DFT results

| Crystal | Space group | Case | Functional | ∫(ρ↑ − ρ↓) dV over the atom's Voronoi cell [electrons] |
|---|---|---|---|---|
| 4H-SiC | P63mc | Ir on Si's site, 4H polytype, charge -2, spin 3/2, on the hexagonal site of Si, about C3v symmetry, nucleus: C with 4 Si at 1.86 to 1.91 Å, 4.77 Å from the atom with the most spin, mean of 6 alike | r2SCAN on HSE06 geometries | 0.025 |